DFT results

Q: What does r²SCAN+rVV10 give for the reaction O-GaMe2* + H2O → O-GaMe(OH)* + CH4 (co-reactant's ligand exchange; following O-H* + GaMe3 → O-GaMe2* + CH4; the grafted Ga is bonded to two O of the surface) on a-InGaZnO4 surface, OH coverage 6.9 nm⁻² (lateral cell area of 1.16 nm²) (remark: one patch of a glass that a learned potential made; other bonds change too)?
A: The length of the new Ga-O bond in the product is 1.95 Å.

Q: What does r²SCAN+rVV10 give for the reaction O-H* + GaMe3 → O-GaMe2* + CH4 (first ligand exchange) on amorphous SiO2 with 4.1 × 10¹⁴ OH groups/cm² (lateral cell size 1.45 nm²) (remark: one patch of a glass that a learned potential made)?
A: The length of the new Ga-O bond in the product is 1.98 Å.